DFT results

compound, space group, theory, remark, bulk Sharvin conductance per unit area in the [100] direction at 300 K [×10¹⁵ S/m²]
Ru₂Al₃, "I4/mmm, no. 139", DFT-r2SCAN, not checked against measurements, 0.488